near-interfacial oxygen vacancy in the HfO2/GaAs(110) system, 0.8 Å into the amorphous HfO2 from interface 1, the upper (110) face of GaAs against HfO2, at a site bonded to 1 Ga + 2 Hf by HSE06 (remark: one site in one model; the glass itself may hold the carrier; not converged with the cell's size; this method missed its lab check; includes rebonding) -> configuration-coordinate difference ΔQ between the 0 and -2 charge states 29.0 amu^½ Å
α-quartz SiO2 (P3221), P on Si's site next to Sn on Si's site, net spin 1 μB at charge 0 and 0 μB at charge -1, in a metastable form at charge 0 by DD-r2SCAN -> configuration-coordinate difference ΔQ between the q = 0 and q = -1 equilibrium geometries 7.65 amu^½ Å, largest atom displacement on changing charge state, 0/-1 0.98 angstrom
h-boron nitride, H_i, spin state with total moment 1 μB for defect charge 0 and 0 μB for defect charge -1 by HISS (remark: one charge is never the lowest (negative U)) -> configuration-coordinate difference ΔQ between the q = 0 and q = -1 equilibrium geometries 1.60 amu^½ Å, largest atom displacement on changing charge state, 0/-1 0.21 angstrom
indium phosphide (InP), W_In, spin state with total moment 2 μB for defect charge +1 and 1 μB for defect charge 0 by r2SCAN -> configuration-coordinate difference ΔQ between the q = +1 and q = 0 equilibrium geometries 1.30 amu^½ Å, largest atom displacement on changing charge state, +1/0 0.04 angstrom